{"compound": "NpNi4Hg", "space_group": "No. 216", "method": "r2SCAN", "σ_abs/V for a small spherical nanoparticle in water at λ = 400–700 nm [μm²/μm³]": 14, "σ_abs/V for a small spherical nanoparticle in water at λ = 700–1350 nm [μm²/μm³]": 3.7}
{"compound": "LaAg3Sn2", "space_group": "No. 12", "method": "r2SCAN", "σ_abs/V for a small spherical nanoparticle in water at λ = 400–700 nm [μm²/μm³]": 15, "σ_abs/V for a small spherical nanoparticle in water at λ = 700–1350 nm [μm²/μm³]": 4.9}
{"compound": "Nb2VW8", "space_group": "No. 12", "method": "r2SCAN", "σ_abs/V for a small spherical nanoparticle in water at λ = 400–700 nm [μm²/μm³]": 11, "σ_abs/V for a small spherical nanoparticle in water at λ = 700–1350 nm [μm²/μm³]": 4.2}
{"compound": "Hf6Rh5Zn", "space_group": "Immm", "method": "r2SCAN", "σ_abs/V for a small spherical nanoparticle in water at λ = 400–700 nm [μm²/μm³]": 20, "σ_abs/V for a small spherical nanoparticle in water at λ = 700–1350 nm [μm²/μm³]": 5.7}
{"compound": "ZrCuSi", "space_group": "No. 129", "method": "r2SCAN", "σ_abs/V for a small spherical nanoparticle in water at λ = 400–700 nm [μm²/μm³]": 14, "σ_abs/V for a small spherical nanoparticle in water at λ = 700–1350 nm [μm²/μm³]": 7.1}
{"compound": "YPt2Ga2", "space_group": "No. 129", "method": "r2SCAN", "σ_abs/V for a small spherical nanoparticle in water at λ = 400–700 nm [μm²/μm³]": 24, "σ_abs/V for a small spherical nanoparticle in water at λ = 700–1350 nm [μm²/μm³]": 5.0}
{"compound": "NbV3Mo2", "space_group": "No. 123", "method": "r2SCAN", "σ_abs/V for a small spherical nanoparticle in water at λ = 400–700 nm [μm²/μm³]": 10, "σ_abs/V for a small spherical nanoparticle in water at λ = 700–1350 nm [μm²/μm³]": 4.0}
{"compound": "La6RhPt5", "space_group": "No. 12", "method": "r2SCAN", "σ_abs/V for a small spherical nanoparticle in water at λ = 400–700 nm [μm²/μm³]": 17, "σ_abs/V for a small spherical nanoparticle in water at λ = 700–1350 nm [μm²/μm³]": 5.3}
{"compound": "V2RuGa", "space_group": "No. 216", "method": "r2SCAN", "σ_abs/V for a small spherical nanoparticle in water at λ = 400–700 nm [μm²/μm³]": 7.3, "σ_abs/V for a small spherical nanoparticle in water at λ = 700–1350 nm [μm²/μm³]": 1.7}
{"compound": "LaPd4Zn8", "space_group": "No. 139", "method": "r2SCAN", "σ_abs/V for a small spherical nanoparticle in water at λ = 400–700 nm [μm²/μm³]": 23, "σ_abs/V for a small spherical nanoparticle in water at λ = 700–1350 nm [μm²/μm³]": 3.7}
{"compound": "Ti3Ni12Sn", "space_group": "No. 123", "method": "r2SCAN", "σ_abs/V for a small spherical nanoparticle in water at λ = 400–700 nm [μm²/μm³]": 9.3, "σ_abs/V for a small spherical nanoparticle in water at λ = 700–1350 nm [μm²/μm³]": 2.1}
{"compound": "cerium metal", "space_group": "No. 63", "method": "r2SCAN", "σ_abs/V for a small spherical nanoparticle in water at λ = 400–700 nm [μm²/μm³]": 8.9, "σ_abs/V for a small spherical nanoparticle in water at λ = 700–1350 nm [μm²/μm³]": 2.7}
{"compound": "Sc4Pd2CuIn", "space_group": "No. 166", "method": "r2SCAN", "σ_abs/V for a small spherical nanoparticle in water at λ = 400–700 nm [μm²/μm³]": 23, "σ_abs/V for a small spherical nanoparticle in water at λ = 700–1350 nm [μm²/μm³]": 10}
{"compound": "ScRh6SiAs3", "space_group": "No. 187", "method": "r2SCAN", "σ_abs/V for a small spherical nanoparticle in water at λ = 400–700 nm [μm²/μm³]": 12, "σ_abs/V for a small spherical nanoparticle in water at λ = 700–1350 nm [μm²/μm³]": 4.9}
{"compound": "SrY4Ag5", "space_group": "No. 123", "method": "r2SCAN", "σ_abs/V for a small spherical nanoparticle in water at λ = 400–700 nm [μm²/μm³]": 34, "σ_abs/V for a small spherical nanoparticle in water at λ = 700–1350 nm [μm²/μm³]": 7.5}
{"compound": "Ti3MoB4", "space_group": "No. 6", "method": "r2SCAN", "σ_abs/V for a small spherical nanoparticle in water at λ = 400–700 nm [μm²/μm³]": 12, "σ_abs/V for a small spherical nanoparticle in water at λ = 700–1350 nm [μm²/μm³]": 4.8}
{"compound": "ScMgIr4", "space_group": "No. 216", "method": "r2SCAN", "σ_abs/V for a small spherical nanoparticle in water at λ = 400–700 nm [μm²/μm³]": 9.6, "σ_abs/V for a small spherical nanoparticle in water at λ = 700–1350 nm [μm²/μm³]": 3.1}
{"compound": "Cu6ZnIn", "space_group": "No. 187", "method": "r2SCAN", "σ_abs/V for a small spherical nanoparticle in water at λ = 400–700 nm [μm²/μm³]": 28, "σ_abs/V for a small spherical nanoparticle in water at λ = 700–1350 nm [μm²/μm³]": 1.4}
{"compound": "V3Cr2Pd", "space_group": "No. 123", "method": "r2SCAN", "σ_abs/V for a small spherical nanoparticle in water at λ = 400–700 nm [μm²/μm³]": 9.0, "σ_abs/V for a small spherical nanoparticle in water at λ = 700–1350 nm [μm²/μm³]": 4.4}
{"compound": "Cs2RbZnF6", "space_group": "Fm-3m", "method": "r2SCAN", "σ_abs/V for a small spherical nanoparticle in water at λ = 400–700 nm [μm²/μm³]": 9.2, "σ_abs/V for a small spherical nanoparticle in water at λ = 700–1350 nm [μm²/μm³]": 3.5}
{"compound": "Ti4Ru3Rh", "space_group": "Pmmm", "method": "r2SCAN", "σ_abs/V for a small spherical nanoparticle in water at λ = 400–700 nm [μm²/μm³]": 7.1, "σ_abs/V for a small spherical nanoparticle in water at λ = 700–1350 nm [μm²/μm³]": 3.8}
{"compound": "Zr4PdAg", "space_group": "No. 65", "method": "r2SCAN", "σ_abs/V for a small spherical nanoparticle in water at λ = 400–700 nm [μm²/μm³]": 13, "σ_abs/V for a small spherical nanoparticle in water at λ = 700–1350 nm [μm²/μm³]": 3.9}
{"compound": "TaCuGaAl", "space_group": "No. 47", "method": "r2SCAN", "σ_abs/V for a small spherical nanoparticle in water at λ = 400–700 nm [μm²/μm³]": 12, "σ_abs/V for a small spherical nanoparticle in water at λ = 700–1350 nm [μm²/μm³]": 7.5}
{"compound": "In6SnBi2", "space_group": "C2/m", "method": "r2SCAN+rVV10", "σ_abs/V for a small spherical nanoparticle in water at λ = 400–700 nm [μm²/μm³]": 7.3, "σ_abs/V for a small spherical nanoparticle in water at λ = 700–1350 nm [μm²/μm³]": 1.9}